ZrNiSi2 in Cmcm was studied in the RPA on the rivals' mixture (on r2SCAN's orbitals), where its energy relative to the competing phase assemblage in the random-phase approximation equals 30 meV/atom.
Within r2SCAN, the (110) surface of YNi5Ga7 in Imm2 (no spin) is found to have a specific surface energy of 1.5 J m⁻².
BaAg6As2 in P4/mmm was studied in r2SCAN, where its formation energy equals -0.3 eV atom⁻¹.
Within r2SCAN, Y₃Ni₄As₄ in Immm is found to have a formation energy of -1.0 eV atom⁻¹.